At the SCAN level, CuHfRuSi2 (space group I-4m2, No. 119) shows a density of states within about 0.2 eV of the Fermi level of 0.627 states/eV per atom.

According to DFT (r2SCAN), BBrGe2O3 (space group P321, No. 150) has a density of 4.001 g/cm³, a mean distance to the nearest neighbour of 1.825 Å, a lattice constant a of 4.654 Å, a lattice constant c of 6.284 Å and a mean distance from the Ge site to its 3 nearest neighbours of 2.049 Å.

According to HSE06+D3(BJ), Bi2MgTe4 (space group R-3m, No. 166) ([0001]–[1-100] shear strain: +1.2%) (remark: without LO-TO splitting) has a highest zone-center phonon of 228 cm-1.

At the hybrid DFT (HSE06) level, AlAsIn4P4 (space group Imm2, No. 44) shows a calculated band gap of 1.5 eV.

At the DFT (r2SCAN) level, AgBaGa3 (space group Fmm2, No. 42) shows a calculated band gap of 0.0 eV.

According to r²SCAN+D3(BJ), BeLi2Se4Si (space group I-4, No. 82) has a hole mass (harmonic mean over directions) of 0.497 m_e.

At the optB86b-vdW level, Ag3CaGa (space group I4mm, No. 107) (remark: doubtful: it includes the strain energy of another functional's geometry) shows a formation energy of -0.2 eV/atom.

According to hybrid DFT (HSE06), Au2FeSb (space group I4/mmm, No. 139) (remark: not the ground state; doubtful) has a formation energy of 0.1 eV/atom.

At the DFT (PBEsol) level, FeGaInMn (space group Pmmm, No. 47) ((010) in-plane biaxial strain of -3%) (remark: doubtful: it relaxed to a cell whose proportions differ from the given one's by over 8%) shows a lowest optical phonon at the zone centre (negative if imaginary) of 106.9 cm⁻¹.

According to optPBE-vdW, Al2AsGa4P5 (space group Cm, No. 8) has a volume of 21 Å³/atom.

According to rVV10, SrBi2O4 (space group C2/m) (+1.5% biaxial strain in the (100) plane) has a volume of 19 Å³/atom.

According to DFT (PBEsol), ZnAlGaSe3Te (space group P1) has an electron effective mass of 0.16 m_e.